Within r2SCAN meta-GGA, the yttrium scandium oxide Y3ScO6 (Cmc21) is found to have a dominant Raman mode frequency of 629 cm⁻¹, an area percentage of the strongest Raman peak of 11, a Raman efficiency (strongest line) of 37 ×10⁻⁹ per cm per sr, a total Raman scattering efficiency of 340 ×10⁻⁹ per cm per sr and an orientationally averaged clamped-ion permittivity of 4.04.